Computed values

## amorphous InGaZnO4 of low density (4.75 g/cm³), O atom (neighbours Ga at 1.85 Å (which has 3 O), Ga at 1.87 Å (5 O), Zn at 1.90 Å (4 O); 2.91 Å from the defect) at interstitial H (charge -1; as H on metal; nearest metals Ga at 1.5 Å, In at 3.0 Å, Ga at 3.2 Å, Ga at 3.4 Å and Ga at 3.5 Å)
LAK on r2SCAN geometries results
remark: such values missed their lab check; a learned potential made the glass; usually not the lowest form at this charge
C_Q (e²qQ/h) of ¹⁷O: 5.77 MHz
quadrupolar asymmetry parameter η$_{Q}$: 0.22